Calculated properties

compound & method & remark & result \\
\hline
non-crystalline In$_{20}$Ge$_{37}$Te$_{13}$S$_{30}$ (at.%) & r2SCAN meta-GGA & a learned potential made the glass & static dielectric constant ε$_0$ 28.7 \\
non-crystalline Ge$_{27}$As$_{22}$Te$_{24}$Se$_{27}$ (at.%) & r²SCAN+rVV10 & a learned potential made the glass & volumetric mass density 4.818 g/cm3; Young's modulus 21.4 GPa; mean coordination number 2.76; average bond length d$_{avg}$ 2.507 angstrom; energy of formation -0.0275 eV/atom \\
non-crystalline In$_9$Ge$_{38}$Se$_{53}$ (at.%) & r²SCAN with HSE06's shift & a learned potential made the glass; this method failed a lab check: Tauc gap, between like materials & calculated Tauc band gap 0.929 eV \\
non-crystalline Si$_{38}$N$_{36}$H$_{26}$ (2.553 g/cm3) & r²SCAN+rVV10 & a learned potential made the glass & Young's modulus 154 GPa; average bond length d$_{avg}$ 1.784 angstrom; energy of formation -0.652 eV/atom; pressure 2.7 GPa \\